Simulation summary

We ran r²SCAN on an interstitial H2 molecule in amorphous In-Ga oxide (In:Ga = 1:1) (Fermi level at the conduction band minimum, against H2 gas) (remark: a learned potential made the glass; not checked against measurements) and found that its standard deviation over sites beside voids of the formation energy (charge 0, where H2 stays whole) is 0.18 eV.
We ran RPBE ΔSCF on r2SCAN+rVV10 geometries on a C atom (in C2H5; bonded to 3 H and C) of reacted AlEt3 (split into C4H10Al (on Ir and O) and C2H5 (on O)) on p(2×2)-O/Ir(111) (0.25 ML, fcc hollow) (coverage 0.98 per nm²) (remark: not checked against measurements; other products may be lower) and found that its core-level C 1s binding-energy shift (relative to C bonded to 3 H and C in gaseous AlEt3, after adding the adsorbate-free surface's work function) is -0.70 eV.
We ran RPBE on r2SCAN geometries on interstitial Pt in TaC in Fm-3m (remark: not checked against measurements; it pushes an atom of C off its site) and found that its solution energy (against bulk Pt) is 8.43 eV.
When a carbon interstitial in sapphire (Al2O3) (charge +2, atom: O with 1 C at 1.51 Å and 3 Al at 1.96 to 2.05 Å, 1.5 Å from the defect) is calculated with HSE06 ΔSCF on r2SCAN geometries (remark: such values missed their lab check; metastable, as the same atoms form a lower defect), the core-level O 1s binding-energy shift (relative to the perfect crystal) is 2.62 eV.
When an In atom (bonded to 6 O; 2.98 Å from the defect) at an O vacancy holding two H (charge +2; as one H on metal and a hydroxyl; the missing O was bonded to 1 In and 3 Zn; nearest metals Zn at 2.0 Å, Zn at 2.0 Å, In at 2.1 Å, Zn at 2.4 Å and Zn at 3.6 Å) in a-InGaZnO (In:Ga:Zn = 1:1:2) is calculated with r²SCAN (remark: not checked against measurements; a learned potential made the glass; without the cell's charged background, about 0.2 eV higher per unit of positive charge; with the core hole its sign may differ), the initial-state In 1s binding-energy shift (relative to its element's mean in the defect-free film) is 0.40 eV and the initial-state In 1s binding-energy shift (relative to the same atom without the defect) is 0.19 eV.
We ran scalar-relativistic MP2 on an isolated neutral I–Lu atom pair (lowest electronic state found, classical scattering by the repulsive part of the potential, by centre-of-mass energy) (remark: not checked against measurements) and found that its momentum-transfer cross section (at 100 eV) is 5.85 Å² and its momentum-transfer cross section (at 300 eV) is 3.69 Å².
When the gas-phase reaction SbH2(OEt) → SbH3 + MeCHO is calculated with ωB97M-V//PBE0-D3(BJ) (remark: not checked against measurements), the reaction enthalpy at 298 K is 63.5 kJ/mol, the Gibbs energy of reaction at 298 K and 1 bar is 16 kJ/mol, the Gibbs energy of reaction at 500 K and 1 bar is -16 kJ/mol and the Gibbs energy of reaction at 700 K and 1 bar is -48 kJ/mol.
We ran r2SCAN with HSE06 band edges on hydrogen incorporated on the nitrogen sublattice in zinc blende BN (with the pure elements as reservoirs) (remark: not checked against measurements) and found that its formation energy with Fermi level in mid gap is 7.16 eV and its most stable charge with Fermi level in mid gap is 2 e.
When a surface Hf atom (bonded to 4 O, and to N of the adsorbate; 0.8 Å below the adsorbate-free surface's top heavy atom) beside intact adsorbed pyridine on bare (001) surface of monoclinic HfO2 (coverage 0.95 per nm²) is calculated with PBEsol ΔSCF on r2SCAN+rVV10 geometries (remark: its lab check passed, but had no case like this; the surface is metastable, as it has a lower form; its calibration, in a metal, may not carry over; a bond of the surface opens; less sure for a transition metal in a compound), the core-level Hf 4f7/2 binding energy (from the vacuum level of the adsorbate-free surface, calibrated to one measured line) is 21.86 eV.
When a free-standing 1.38 nm thick (111) film of Al in Fm-3m (6 atomic layers, 300 K, current along [10-1]) is calculated with r²SCAN (remark: not checked against measurements), the ballistic conductance per width is 24.9 G₀/nm, the ballistic conductance per cross-sectional area is 1.40 ×10¹⁵ S/m², the ratio to the bulk's ballistic conductance per area is 1.02 and the ratio to the bulk's conductivity (at the same constant relaxation time) is 0.842.
When a Ga atom (bonded to 4 O at 1.80 to 1.88 Å) in a-InGaZnO (In:Ga:Zn = 2:2:1) (defect-free, quenched sample 3) is calculated with r²SCAN (remark: such values missed their lab check; a learned potential made the glass), the quadrupole coupling C_Q of ⁷¹Ga is 15.6 MHz and the field-gradient asymmetry η is 0.80.
When the gas-phase reaction Pt(CH3)3Cp → Pt(CH3)2 + cyclo[CH(CH3)CHCHCHCH] is calculated with r2SCAN+rVV10//PBE0-D3(BJ) (remark: not checked against measurements), the reaction enthalpy at 298 K is 153.7 kJ/mol.
We ran ωB97M-V//ωB97X-D3(BJ) on the unimolecular decomposition of BaH2(g) to BaH(g) and H(g) (remark: not checked against measurements) and found that its bond dissociation energy at 0 K is 2.55 eV.
When gaseous Ir(acac)(cod)⁻ (doublet, anion of: (acetylacetonato)(1,5-cyclooctadiene)iridium) is calculated with ωB97X-D3(BJ), the Ir-O distance (center to ligand) is 2.021 Å, the shortest Ir-C distance (center to ligand) is 2.069 Å, the longest Ir-C distance (center to ligand) is 2.086 Å, the O-Ir-O angle is 93 degrees and the O-Ir-cod angle is 133 degrees.
When GaN with dual cation substitution by Ca (25%) and Si (25%) in the layered-hexagonal (h-BN-type) phase, layers held planar (stress-free, one quasi-random Ga24Ca12Si12N48 cell) is calculated with r2SCAN+rVV10 (remark: not checked against measurements), the energy relative to the wurtzite phase is 359.4 meV per formula unit.
We ran r2SCAN+rVV10 on a Cl atom (in AlClH2N; bonded to Al; accepting 2 H bonds from N) of the adsorbed product of the step N-AlMeCl* + NH3 → N-AlCl(NH2)* + CH4 (earlier: AlMe2Cl monomer binds at N-H and loses Me as CH4) on (10-10)-oriented AlN whose outermost Al atoms each carry one NH2 and whose outermost N atoms each carry one H (coverage 1.08 per nm²) (remark: the product may have lower forms) and found that its bond length Cl-Al is 2.19 Å, its shortest hydrogen-bond length from H to its acceptor (accepted from N) is 2.44 Å and its height above the adsorbate-free surface's top heavy atom is 1.3 Å.
When wurtzite Al0.75Sc0.25N with Hf on 8.33% of the cation sites and C on 8.33% of the anion sites (stress-free, one quasi-random Al32Sc12Hf4C4N44 cell) is calculated with r2SCAN+rVV10 (remark: not checked against measurements), the lattice constant a is 3.291 Å and the lattice constant c is 4.954 Å.
When an O atom (neighbours Ga at 1.90 Å (which has 5 O), Zn at 2.01 Å (5 O), In at 2.12 Å (6 O), Zn at 2.44 Å (4 O), In at 2.64 Å (6 O); 2.62 Å from the defect) at interstitial H (charge -1; as H on metal; nearest metals Zn at 1.6 Å, In at 2.1 Å, Zn at 2.8 Å, In at 3.0 Å and Ga at 3.3 Å) in amorphous InGaZnO4 is calculated with LAK on r2SCAN geometries (remark: such values missed their lab check; a learned potential made the glass; usually not the lowest form at this charge; the sign means little, as η is near 1), the quadrupole coupling C_Q of ¹⁷O is -2.66 MHz and the field-gradient asymmetry η is 0.95.
When a 6-atom Au cluster on monolayer WS2 (unreacted with the surface) is calculated with HSE06+D3(BJ)//r2SCAN+rVV10 (remark: the same calculation in r2SCAN+rVV10 missed its lab check; the flat form isn't level), the energy of the heaped or upright form less the flat-lying form is 0.20 eV.
We ran HSE06 on r2SCAN geometries on an O atom (bonded to 2 In and 1 Ga at 1.86 to 2.10 Å) in a-InGaZnO (In:Ga:Zn = 4:2:3) (defect-free, quenched sample 6) (remark: such values missed their lab check; a learned potential made the glass) and found that its quadrupole coupling C_Q of ¹⁷O is 4.99 MHz.
When the cell's unreacted O-H bonds (4, held in place) around the step Hf-O-H* + SiCl4 → Hf-O-SiCl3* + HCl (earlier: HfCl4 binds at O-H and loses Cl as HCl, then H2O replaces the grafted group's Cl with OH, releasing HCl (three times)) on α-cristobalite SiO2(101) with 4.9 single silanols per nm² (1.6 nm² cell) is calculated with PBEsol Born charges (remark: not checked against measurements; rough, from few k-points), the summed infrared intensity of their stretches (before the step, field normal to the surface) is 33 km/mol.
When gaseous MnBr(CO)5 is calculated with ωB97M-V//PBE0-D3(BJ), the ground-state spin multiplicity is 1.
When the gas-phase dissociative electron attachment e⁻ + GeOCl → GeCl + O⁻ is calculated with PBE0-D3(BJ)//ωB97X-D3(BJ) (remark: not checked against measurements), the thermochemical threshold energy at 0 K is 2.61 eV.
We ran r2SCAN + transition-state theory on interstitial hydrogen in amorphous indium gallium zinc oxide (In:Ga:Zn = 1:4:1) (174-atom sample no. 3) (remark: a learned potential made the glass; not checked against measurements) and found that its ratio of the proton's diffusivity to the deuteron's (at 100 °C) is 1.8, its ratio of the proton's diffusivity to the deuteron's (at 200 °C) is 1.6, its ratio of the proton's diffusivity to the deuteron's (at 300 °C) is 1.5 and its ratio of the proton's diffusivity to the deuteron's (at 400 °C) is 1.5.